1. (112̄0) GaCuOS surface (#156), 6.9 Å film: MACE-MPA-0 (machine-learned potential) specific surface energy -0.07 J/m2
2. (101̄0) MgS surface (#186), 10.5 Å film: PET-OMat-S (machine-learned potential) specific surface energy 0.84 J/m2
3. HgCd2S2Se (P3m1), Cu substituting for Cd (next to 1 S and 3 Se), 1 in 8: HSE06+D3(BJ) (remark: doubtful) total spin moment m_s of the cell 0.000 μ_B, highest spin moment of any atom 0.000 μ_B
4. (100) ordered Mg₀.₅Zn₀.₅O surface (#31), 6.5 Å film: HSE06@PBE IP 7.25 eV